DFT results

We ran HSE06 (partly with r²SCAN force constants) + T-matrix and Boltzmann transport on the point defect As(i) in diamond cubic elemental silicon (space group Fd-3m) (charge state +1, free-carrier scattering neglected, defect concentration 1 × 10²⁰ cm⁻³) (remark: the same calculation in r2SCAN missed its lab check on dopants that give free carriers; from a small supercell, whose images affect the defect strongly) and found that its mean phonon-defect scattering rate from the force-constant change alone (1 THz) is 0.27 ns⁻¹, its mean phonon-defect scattering rate from the force-constant change alone (1.5 THz) is 1.7 ns⁻¹, its mean phonon-defect scattering rate from the force-constant change alone (2 THz) is 8.6 ns⁻¹, its mean phonon-defect scattering rate from the force-constant change alone (3 THz) is 180 ns⁻¹, its mean phonon-defect scattering rate from the force-constant change alone (4 THz) is 130 ns⁻¹ and its mean phonon-defect scattering rate from the force-constant change alone (6 THz) is 130 ns⁻¹.
We ran r²SCAN+rVV10 on monoclinic HfO2, space group P21/c, doped with scandium (6.25% of cation sites) and containing 1.56% compensating oxygen vacancies (epitaxial constraint: polar phase (001), biaxial strain 0%, orientation of lowest energy for this phase, 1 SQS, Hf30Sc2O63) and found that its mean Born effective charge of Sc is 3.86 e, its mean Born effective charge of Hf is 5.11 e and its mean Born effective charge of O is -2.55 e.
We ran r²SCAN on PBEsol geometries on amorphous Ru80B20 (melt-quenched) (remark: a learned potential made the glass) and found that its rough share of the projected density of states at the Fermi level (on Ru) is 99 % and its rough share of the projected density of states at the Fermi level (on B) is 1 %.
We ran ωB97M-V/SMD//B3LYP-D4 on the second transition state in the aqueous cleavage of the Si-Cl bond of Si(OSiH3)(OH)2-Cl (a cluster model of SiO2 with leftover Cl) by F⁻ (3 further explicit waters, etchant at 1 mol/L, associative path; at this point: Si-Cl breaks) and found that its Si-Cl Wiberg bond order (bond to the leaving group) is 0.34, its intrinsic atomic orbital charge on the central Si is 1.88 e and its intrinsic atomic orbital charge on the leaving Cl is -0.71 e.
We ran harmonic transition-state theory on optB88-vdW//rev-vdW-DF2 on the reaction Al(Me-amd)(CH3)2* → Al(Me-amd)(CH3)* + CH3* on Ru(0001) (Me-amd: N,N'-dimethylacetamidinate) (remark: the same calculation in rev-vdW-DF2 missed its lab check on barriers; a bond is so stretched that an adsorbate may be little more than its pieces) and found that its log10 of the forward rate constant in s⁻¹ (200 °C) is 12.4, its log10 of the forward rate constant in s⁻¹ (300 °C) is 12.5 and its log10 of the forward rate constant in s⁻¹ (400 °C) is 12.5.
We ran LAK on r²SCAN geometries on a Zn atom (bonded to 4 O; 3.94 Å from the defect) at interstitial H (charge +1; as a hydroxyl; nearest metals Ga at 2.3 Å, Ga at 2.7 Å, Zn at 2.7 Å, In at 2.8 Å and Zn at 3.0 Å) in amorphous InGaZnO4 (cooled at 270 K/ps) (remark: such values missed their lab check; a learned potential made the glass) and found that its quadrupole coupling C_Q of ⁶⁷Zn is -24.8 MHz.
We ran transition-state theory on ωB97M-V//r²SCAN+rVV10 on the reaction [C5H7O2]* + Hf(NEtMe)4 → NEtMe* + [C5H7O2]Hf(NEtMe)3 (Hf(NEtMe)4 = tetrakis(ethylmethylamido)hafnium) at a full inhibitor layer of acetylacetone (enol) (bound by Hacac + NH2* → C5H7O2* + NH3; 3.4 per nm²), less one molecule per cell, on a-Si3N4 slab terminated by NH2 (4.3 nm⁻²) and NH (4.3 nm⁻²) (1.16 nm² surface unit cell, gas-phase pressure of 10 Pa) (remark: not checked against measurements; crowded by its periodic images; from a constrained structure, not a true saddle; its edge-sharing tetrahedra may be unusually reactive; one patch of a glass that a learned potential made; the final products' energy is unknown; the slab has a lower form; with estimated vibrations) and found that its log10 of the net rate per site in s⁻¹, ignoring competing reactions (150 °C) is -36.6, its log10 of the net rate per site in s⁻¹, ignoring competing reactions (250 °C) is -30.6 and its log10 of the net rate per site in s⁻¹, ignoring competing reactions (350 °C) is -26.4.
We ran harmonic transition-state theory on optB88-vdW//rev-vdW-DF2 on CF3C(O)CC(CF3)O(a) → CF2C(O)CC(CF3)O(a) + F(a) on the Rh(211) facet (remark: the same calculation in rev-vdW-DF2 missed its lab check on barriers) and found that its log10 of the forward rate constant in s⁻¹ (200 °C) is 5.7, its log10 of the forward rate constant in s⁻¹ (300 °C) is 7.0, its log10 of the forward rate constant in s⁻¹ (400 °C) is 8.0 and its log10 of the backward rate constant in s⁻¹ (300 °C, per site at unit coverages) is -2.3.
When the gas-phase dissociative ionization e⁻ + Si(vinyl) → Si + C2H3⁺ + 2 e⁻ is calculated with B2GP-PLYP-D3(BJ)//ωB97X-D3(BJ) (remark: not checked against measurements), the thermochemical threshold energy at 0 K is 11.99 eV.
When the gas-phase reaction ScCl3(NCMe) → ScCl3 + MeCN (NCMe: acetonitrile) is calculated with r²SCAN-D4//PBE0-D3(BJ) (remark: not checked against measurements), the bond dissociation enthalpy at 298 K is 132.2 kJ/mol.
When the reaction CH3CH(CH3)NC(CH3)NC(CH3)CH3* → CH3CH(CH3)NC(CH3)NC(CH2)CH3* + H* on Al/Ni-terminated NiAl(110) is calculated with RPBE//rev-vdW-DF2 (remark: the reactant is unbound in this method, so this means little), the activation barrier from the adsorbed reactant is 0.83 eV.
We ran r²SCAN (VASP) on As on P's site at the coherent twin boundary on (111) in InP (space group F-43m) (a rotation twin, charge 0) and found that its Bader charge of As (on the site nearest the fault plane) is -0.7 e, its shortest As-In distance (on the site nearest the fault plane) is 2.629 Å, its displacement of As off its site (on the site nearest the fault plane) is 0.00 Å, its Bader charge of As (far from the fault) is -0.7 e, its shortest As-In distance (far from the fault) is 2.630 Å and its displacement of As off its site (far from the fault) is 0.00 Å.
We ran HSE06 on r²SCAN geometries on ZnO (P63mc) with Ta on 2.78% of the Zn sites (1.2×10²¹ cm⁻³) (periodic array of neutral dopants, at the undoped r2SCAN lattice, site symmetry 3m, no spin-orbit coupling) (remark: not checked against measurements; its carriers are neither clearly free nor bound) and found that its mean energy of the lowest Ta d level in the conduction band (above the valence band edge) is 4.97 eV, its bottom of the lowest Ta d level in the conduction band (above the valence band edge) is 4.89 eV, its top of the lowest Ta d level in the conduction band (above the valence band edge) is 5.03 eV, its filling of the lowest Ta d level in the conduction band is 0.0 % and its share on Ta of the lowest Ta d level in the conduction band is 46 %.
We ran transition-state theory on rev-vdW-DF2//r²SCAN+rVV10 on H2O adsorbed on a full inhibitor layer of bis(dimethylamino)dimethylsilane (bound by SiMe2(NMe2)2 + H* → SiC4H12N* + C2H7N; 1.8 per nm²) on OH-terminated amorphous Al2O3 (7.2 OH nm⁻²) (1.11 nm² supercell) (remark: r2SCAN+rVV10 missed its lab check on layers' densities and losses; one patch of a glass that a learned potential made; the slab has a lower form) and found that its Arrhenius activation energy of molecular desorption (250 °C) is 0.59 eV, its log10 of the rate constant of molecular desorption in s⁻¹ (150 °C) is 9.9, its log10 of the rate constant of molecular desorption in s⁻¹ (250 °C) is 11.2, its log10 of the rate constant of molecular desorption in s⁻¹ (350 °C) is 12.1 and its log10 of the rate constant of molecular desorption in s⁻¹ (450 °C) is 12.8.
We ran DD-RSH-CAM on the point defect W(In) in ordered In0.125Al0.875N (space group Cm) (chemically ordered alloy) and found that its emission width at 300 K (hole capture at charge +1) is 0.62 eV.
When an O atom (bonded to 2 In, 1 Ga and 1 Zn; 2.86 Å from the defect) at interstitial H (charge -1; as H on metal; nearest metals Ga at 1.8 Å, In at 2.1 Å, Zn at 2.6 Å, Zn at 2.7 Å and In at 3.0 Å) in amorphous mixed oxide of indium, gallium and zinc in the atomic proportions 2:1:1 is calculated with HSE06 on r²SCAN geometries (remark: such values missed their lab check; a learned potential made the glass; usually not the lowest form at this charge), the quadrupole coupling C_Q of ¹⁷O is 3.00 MHz.
We ran HSE06 on interstitial O in a non-crystalline In-Ga-Zn mixed oxide (In:Ga:Zn = 2:3:1 by moles of metal) (at a site where it rests at charge 0 as a peroxide ion, with O bonded to Ga at 1.95 Å, In at 2.11 Å, and O bonded to Ga at 2.09 Å, In at 2.17 Å, In at 2.27 Å) (remark: a learned potential made the glass; not checked against measurements, and a related check on crystals missed; a single hole may be bound too weakly; one site in one model; a lower form of another sort isn't counted) and found that its transition level below conduction band (0/-1) is 0.56 eV, its transition level below conduction band (-1/-2) is 1.78 eV, its transition level above valence band (0/-1) is 2.17 eV and its transition level above valence band (-1/-2) is 0.95 eV.
We ran r²SCAN on r²SCAN+rVV10 geometries on wurtzite AlN with Zn replacing Al at the 180° domain wall on (10-10) (inversion boundary IDB* with zigzag structure, defect with q = -1, periodic wall area 93 Å² per defect, wall moved without bending) (remark: not checked against measurements; uncorrected for its images' field, which can attract the wall) and found that its barrier for the wall to step through the defect (easier direction) is 3.029 eV, its barrier for the wall to step through the defect (harder direction) is 3.256 eV, its highest overall climb for the wall to pass the defect (easier direction) is 3.256 eV and its highest overall climb for the wall to pass the defect (harder direction) is 3.258 eV.
We ran optB88-vdW//rev-vdW-DF2 on CH3NC* + O* → CH2NC* + OH* on Cu(111) (remark: the same calculation in rev-vdW-DF2 missed its lab check) and found that its activation barrier from the separately adsorbed reactants is 0.60 eV.
We ran transition-state theory on HSE06-D3(BJ)//r²SCAN+rVV10 on the reaction O-H* + HfI4 → O-HfI3* + HI at a full inhibitor layer of trimethoxy(propyl)silane (bound by Si(nPr)(OMe)3 + H* → SiC5H13O2* + CH4O; 2.8 per nm²) on OH-terminated amorphous SiO2 (4.1 OH nm⁻²) (1.45 nm² surface unit cell, gas-phase pressure of 10 Pa) (remark: not checked against measurements; one patch of a glass that a learned potential made; the slab has a lower form; with estimated vibrations) and found that its log10 of the net rate per site in s⁻¹, ignoring competing reactions (150 °C) is -13.2, its log10 of the net rate per site in s⁻¹, ignoring competing reactions (250 °C) is -10.9 and its log10 of the net rate per site in s⁻¹, ignoring competing reactions (350 °C) is -9.3.
When wurtzite Al0.75Sc0.25N with 8.33% Zn and 8.33% Ti on the cation sublattice (σ = 0, single SQS configuration, Al28Sc12Ti4Zn4N48) is calculated with r²SCAN+rVV10, the longitudinal sound speed along c at open circuit is 8.53 km/s.
When the gas-phase dissociative electron attachment e⁻ + SnH2(OMe2) → SnH(OMe2) + H⁻ is calculated with ωB97M-V//ωB97X-D3(BJ) (remark: not checked against measurements), the thermochemical threshold energy at 0 K is 2.00 eV.
We ran ωB97M-V//ωB97X-D3(BJ) on the FNO + O⁻ channel of DEA to gaseous FNO2 (remark: not checked against measurements) and found that its thermochemical threshold energy at 0 K is 1.39 eV.
When a Zn atom (with a share of the trapped electrons; neighbours O at 2.03, 2.03 and 2.05 Å; nearest metal Zn at 2.49 Å; 2.82 Å from the defect) at an O vacancy holding one H (charge -1; as H on metal; the missing O was bonded to 1 In and 2 Zn; nearest metals Zn at 1.8 Å, In at 2.1 Å, Zn at 2.8 Å, Zn at 2.8 Å and Zn at 3.0 Å) in amorphous In-Ga-Zn oxide (In:Ga:Zn = 1:3:6) is calculated with LAK on r²SCAN geometries (remark: such values missed their lab check; a learned potential made the glass; it may ionize in a larger cell; metals trap two of the electrons, and in HSE06 such forms are almost never as stable as charge +1; the sign means little, as η is near 1), the quadrupole coupling C_Q of ⁶⁷Zn is -12.0 MHz and the field-gradient asymmetry η is 0.85.
We ran r2SCAN on C on O's site next to C on O's site in monoclinic HfO2 (space group P21/c) (charge -2, on the O site with 4 Hf at 2.14 to 2.25 Å and the O site with 3 Hf at 2.04 to 2.14 Å) and found that its Bader charge of Hf (one atom 2.0 Å from the defect's centre, the lower in value of 2 sorts there) is 2.37 e, its Bader charge of Hf (one atom 2.0 Å from the defect's centre, the higher in value of 2 sorts there) is 2.43 e, its Bader charge of Hf (one atom 2.4 Å from the defect's centre) is 2.54 e, its Bader charge of O (one atom 2.6 Å from the defect's centre) is -1.34 e, its Bader charge of O (one atom 2.8 Å from the defect's centre) is -1.36 e and its Bader charge of Hf (one atom 2.8 Å from the defect's centre) is 2.41 e.
We ran ωB97M-V//ωB97X-D3(BJ) on the gas-phase dissociative ionization e⁻ + MoH(CO) → Mo(CO) + H⁺ + 2 e⁻ (remark: not checked against measurements) and found that its thermochemical threshold energy at 0 K is 16.38 eV.
We ran ωB97M-V//ωB97X-D3(BJ) on the dissociation of HfO(OH)2⁻ into Hf(OH)2⁻ and O in the gas phase (remark: not checked against measurements) and found that its dissociation energy at 0 K is 7.95 eV.
When a Zn atom (bonded to 4 O and 1 H; to 4 O without the defect; 1.86 Å from the defect) at an O vacancy holding one H (charge -1; as H on metal; the missing O was bonded to 4 Zn; nearest metals Zn at 1.8 Å, Zn at 1.9 Å, Zn at 2.1 Å, Zn at 2.7 Å and Zn at 3.1 Å) in amorphous In-Zn oxide (In:Zn = 1:5) is calculated with HSE06 on r²SCAN geometries (remark: such values missed their lab check; a learned potential made the glass; it may ionize in a larger cell; metals trap two of the electrons, and in HSE06 such forms are almost never as stable as charge +1), the quadrupole coupling C_Q of ⁶⁷Zn is 7.0 MHz.
We ran rev-vdW-DF2 with spin-orbit coupling on a 5-layer stack of BN in Ab Ba Cb Bc Cb stacking (sites lettered from the bottom, anions in capitals) (remark: not checked against measurements) and found that its valence band maximum relative to the vacuum above (at 0.93 of the way from Γ to K) is -6.036 eV, its share of the valence band maximum on layer 1 from the bottom is 0.00 %, its share of the valence band maximum on layer 2 from the bottom is 1 %, its share of the valence band maximum on layer 3 from the bottom is 20 %, its share of the valence band maximum on layer 4 from the bottom is 44 % and its share of the valence band maximum on layer 5 from the bottom is 36 %.
When Gd on a lattice site in diamond-cubic germanium (space group Fd-3m) (using elemental reference phases for the atomic chemical potentials) is calculated with rev-vdW-DF2 with HSE06 band edges (remark: an unsure finite-size correction; the guest's 4f shell is frozen; not checked against measurements), the formation energy with Fermi level in mid gap is 0.88 eV and the most stable charge with Fermi level in mid gap is -1 e.
We ran B2GP-PLYP-D3(BJ)//ωB97X-D3(BJ) on the gas-phase dissociative electron attachment e⁻ + Ge(SiH3)3 → Ge(SiH3)2 + SiH3⁻ (remark: not checked against measurements) and found that its thermochemical threshold energy at 0 K is 1.17 eV.
When the aqueous cleavage of the Si-N bond of Si(CH3)3-NHSiH3 (a cluster model of SiCN) by OH⁻ (3 further explicit waters, etchant at 1 mol/L, associative path) is calculated with r²SCAN-D4/SMD//B3LYP-D4 (remark: this method missed its lab check), the Gibbs energy of the reactant complex relative to the separated reactants (25 °C) is 23.5 kJ/mol, the Gibbs energy of the first transition state relative to the separated reactants (Si-O forms, 25 °C) is 82.5 kJ/mol, the Gibbs energy of the intermediate relative to the separated reactants (adduct, 25 °C) is 78.2 kJ/mol, the Gibbs energy of the second transition state relative to the separated reactants (Si-N breaks and H transfer, 25 °C) is 86.1 kJ/mol and the Gibbs energy of the product complex relative to the separated reactants (25 °C) is -17.8 kJ/mol.